DFT results

crystal & space group & system & functional & remark & work function Φ [eV] \\
\hline
MoSeTe$_3$V & C2/m & atomically thin sheet, 3L & DFT-HSE06 & doubtful & 5.36 \\